Simulation summary

scalar-relativistic r²SCAN gives an isolated Cs⁰–Os⁰ atom pair (lowest-energy electronic state found) a highest occupied orbital energy (0.4 Å apart) of -3.76 eV, a highest occupied orbital energy (0.45 Å apart) of -2.77 eV, a highest occupied orbital energy (0.5 Å apart) of -2.55 eV, a highest occupied orbital energy (0.6 Å apart) of -2.60 eV, a highest occupied orbital energy (0.7 Å apart) of -3.94 eV and a highest occupied orbital energy (0.8 Å apart) of -1.79 eV.
r²SCAN on HSE06 geometries gives a N atom occupying an O lattice site in monoclinic Ga2O3 (charge +2, spin 1/2, on the O site with 3 Ga at a mean 1.91 Å, about C1 symmetry, nucleus: O with 3 Ga at 1.82 to 1.94 Å, 2.84 Å from the atom with the most spin) a quadrupole coupling eQVzz/h of ¹⁷O of 6.48 MHz and a net spin on the atom (in its Voronoi cell) of 0.020 electrons.
r²SCAN+rVV10 gives the reaction P=O + H2O → P(OH)-OH of one molecule with one P=O bond in phosphosilicate glass with one P to eight Si (modelled as Si32P4O74) (at one 1.45 Å bond picked as typical, with the attacked P bonded to O at 1.45, O at 1.55, O at 1.55 and O at 1.59 Å, and the double bond's O to 1 P, before the molecule comes) (remark: the glass is a bond-switching model) a Bader charge of the attacked P of 3.78 e and a Bader charge of the double bond's O of -1.48 e.
r²SCAN with semicore states predicts that an O atom (bonded to 4 In at 2.13 to 2.27 Å) in a-InZnO (In:Zn = 2:1) (quenched, defect-free, sample ID 1) (remark: such values missed their lab check; a learned potential made the glass; the sign means little, as η is near 1) has a quadrupole coupling C_Q of ¹⁷O of -3.47 MHz.
r²SCAN molecular dynamics gives one impact of a neutral 15 eV Ar atom on Si(100)-(2×1):F with one F per dimer Si atom (incident along the normal, aimed at a point 0.1 Å from the highest atom, which is F, on a line that passes 0.11 Å from F 1.5 Å above the top and 0.60 Å from Si at the top, slab at 0 K, depths below the host's highest atom, negative above it) (remark: one trajectory, not a mean) a depth of the projectile (at 111.6 fs) of -2.28 Å, a depth of the projectile (at 153.6 fs) of -2.11 Å, a depth of the projectile (at 237.6 fs) of -1.94 Å, a depth of the projectile (at 279.6 fs) of -2.09 Å, a depth of the projectile (at 321.6 fs) of -2.60 Å and a depth of the projectile (at 399.6 fs) of -3.80 Å.
transition-state theory on HSE06-D3(BJ)//r²SCAN+rVV10 gives the reaction MoOCl4 → MoOCl4* (with its Mo=O added across a bond of the surface's Si, which opens) on amorphous SiO2 with 4.1 Si-CH3 per nm² (1.45 nm² cell, gas at 10 Pa) (remark: r2SCAN+rVV10 missed its lab check on sticking probabilities; an unconfirmed saddle; may include the release of crowding strain; one patch of a glass that a learned potential made; the slab may have a lower form; with estimated vibrations) a Arrhenius activation energy of the reaction from the adsorbed state (250 °C) of 1.48 eV, a log10 of the rate constant of the reaction from the adsorbed state in s⁻¹ (250 °C) of -1.6, a log10 of the reverse rate constant in s⁻¹ (250 °C) of 8.3 and a log10 of the forward rate per site in s⁻¹, ignoring the reverse reaction (250 °C) of -7.4.
HSE06 ΔSCF on r²SCAN+rVV10 geometries gives a surface Al atom (bonded to F and 4 O, and to F of the adsorbate; 1.6 Å below the adsorbate-free surface's top heavy atom) beside intact adsorbed ClF3 on amorphous Al2O3 with 7.2 F per nm² (coverage 0.90 per nm²) (remark: its lab check passed, but had no case like this; one small patch, and a learned potential made the glass; the surface is metastable, as it has a lower form; partly dissociated, with a bond stretched by over 18%; a bond of the surface opens) a core-level Al 2p3/2 binding-energy shift (relative to the substrate's own line) of 0.59 eV.
HSE06 on r²SCAN geometries gives an H atom (neighbours Ga at 1.59 Å (which has 3 O), Zn at 1.98 Å (3 O); nearest O at 2.82 and 2.84 Å) at an O vacancy holding one H (charge +1; as H on metal; the missing O was bonded to 2 Ga and 1 Zn; nearest metals Ga at 1.8 Å, Zn at 2.0 Å, Ga at 2.7 Å, Zn at 3.1 Å and Zn at 3.6 Å) in low-density amorphous InGaZnO4 (5.24 g/cm³) (remark: such values missed their lab check, which had only other elements; a learned potential made the glass) a quadrupole coupling C_Q of ²H of 0.072 MHz and a field-gradient asymmetry η of 0.19.